Crystal; Case; Theory; Remark; Result
t-ZrO2 (100) slab in vacuum (P42/nmc, 8 cation layers); indexing cell 3.6 Å × 3.6 Å × 5.2 Å, HCl uptake of 1 per 37 Å² per side; LDA on r2SCAN+rVV10 geometries; "not checked against measurements; sensitive to the arrangement of H"; vacuum-level difference ΔE_vac between the two sides (absolute value) 0.01 eV
unsupported (-101) nanosheet comprising 8 cationic layers of m-Hf0.5Zr0.5O2 (P21/c); alternating Hf/Zr layers, coverage of 1 H2O per 35 Å² surface cell on each side; LDA on r2SCAN+rVV10 geometries; "not checked against measurements; sensitive to the arrangement of H"; vacuum-level difference ΔE_vac between the two sides (absolute value) 0.00 eV
freestanding rutile-type TiO2 (P42/mnm) nanosheet with (001) faces and a thickness of 10 cation layers; (2×2) cell, NH-for-O substitution at a coverage of 4 per 84 Å² on each side; r2SCAN+rVV10; "not checked against measurements; sensitive to the arrangement of H"; "vacuum-level difference ΔE_vac between the two sides (absolute value) 0.02 eV; IP − IP_bare (each from the bulk valence band edge and averaged over both faces) -0.33 eV"
free-standing (010) slab of polar orthorhombic (Pca21) HfO2 with 8 cation layers; c as the polar axis, uptake of 2 H2O per surface in a 26 Å² cell; HSE06 on r2SCAN+rVV10 geometries; "not checked against measurements; sensitive to the arrangement of H"; "vacuum-level difference ΔE_vac between the two sides (absolute value) 0.00 eV; IP − IP_bare (each from the bulk valence band edge and averaged over both faces) -0.52 eV"
freestanding (10-10)-oriented α-Al2O3 (corundum structure, R-3c) film 12 cation layers thick; indexing cell 4.8 Å × 4.8 Å × 13.0 Å, H2O uptake of 6 per 62 Å² per side; r2SCAN on r2SCAN+rVV10 geometries; "not checked against measurements; sensitive to the arrangement of H"; vacuum-level difference ΔE_vac between the two sides (absolute value) 0.00 eV
a free-standing (11-20) film of 10 cation layers cut from wurtzite (P63mc) AlN; with 3 HF taken up on each face per 27 Å² cell; LDA on r2SCAN+rVV10 geometries; "not checked against measurements; sensitive to the arrangement of H"; vacuum-level difference ΔE_vac between the two sides (absolute value) 0.01 eV
unsupported (-201) thin film of β-phase (C2/m) Ga2O3 with a thickness of 6 cation layers; indices based on a 12.2 × 3.0 × 5.8 Å unit cell, 2×1 supercell, coverage of 2 NH3 per 45 Å² on each side; r2SCAN+rVV10; "not checked against measurements; sensitive to the arrangement of H"; "vacuum-level difference ΔE_vac between the two sides (absolute value) 0.01 eV; IP − IP_bare (each from the bulk valence band edge and averaged over both faces) -3.71 eV"